With r2SCAN+rVV10, we obtain for one O atom on free-standing graphene with a four-atom hole (one C and its three neighbours) whose 6 rim atoms each carry one H (where it lands) a d_⊥ from the sheet midplane of 0.21 Å, a net Bader charge of oxygen of -1.06 e, a site-projected magnetic moment of O inside its PAW sphere of 0.00 Bohr magnetons, a nearest-neighbor distance from guest O to sheet C of 1.45 Å, a largest atomic shift in the 2D host lattice of 2.22 Å and a total spin magnetic moment of 0.00 Bohr magnetons.
With r2SCAN+rVV10, we obtain for one Re atom on free-standing monolayer 1H-MoS2 with Re in place of one Mo (at the transition state for passing through) a normal distance to the central plane of the 2D layer of 0.25 Å, a net Bader charge of Re of 0.81 e, an atomic moment of rhenium by Hirshfeld analysis of 0.00 Bohr magnetons, a total magnetic moment of 0.0 Bohr magnetons, a nearest-neighbour Re–S distance of 2.31 Å and a nearest-neighbour Re–Mo distance of 2.33 Å.
Calculations on one Nb atom on free-standing monolayer 1T-PtSe2 with two Se vacancies, one in each face and as close as they can be (where it lands) with r2SCAN+rVV10 (remark: this method missed its lab check) yield a normal distance to the central plane of the 2D layer of 0.62 Å.
Calculations on an individual Br atom on a defect-free, free-standing trigonal prismatic (1H) WS2 monolayer (where it lands) with r2SCAN+rVV10 yield a d_⊥ from the sheet midplane of 4.16 Å, a net Bader charge of bromine of -0.25 e, a site-projected magnetic moment of Br inside its PAW sphere of 0.43 Bohr magnetons, a nearest-neighbor distance from guest Br to sheet S of 2.65 Å, a largest atomic shift in the 2D host lattice of 0.04 Å and a total spin magnetic moment of 1 Bohr magnetons.
With r2SCAN+rVV10, we obtain for Pb adatom on free-standing single-layer 1H-MoS2 with a 21.8° tilt boundary of 5- and 7-fold rings containing Mo-Mo bonds (where it lands) (remark: this method missed its lab check) a normal distance to the central plane of the 2D layer of 2.79 Å.
With r2SCAN+rVV10, we obtain for one Se atom on free-standing monolayer 1H-WSe2 with two Se vacancies, one in each face and as close as they can be (where it lands) a d_⊥ from the sheet midplane of 1.83 Å, a net Bader charge of selenium of -0.56 e, a site-projected magnetic moment of Se inside its PAW sphere of 0.00 Bohr magnetons, a nearest-neighbor distance from guest Se to sheet W of 2.50 Å, a largest atomic shift in the 2D host lattice of 0.19 Å and a total spin magnetic moment of 0.00 Bohr magnetons.
With r2SCAN+rVV10, we obtain for isolated Re atom on substrate-free 1H-WS2 single layer with two side-by-side through-thickness S divacancies (where it lands) (remark: this method missed its lab check) a normal distance to the central plane of the 2D layer of 1.48 Å.